- Ni2TiAl in Fm-3m: r²SCAN shear modulus 72 GPa, Young's modulus 190 GPa; vs lab value: Ni2TiAl (phase not stated): Young's modulus 262.3 GPa (reaction phase in brazed joint, nanoindentation)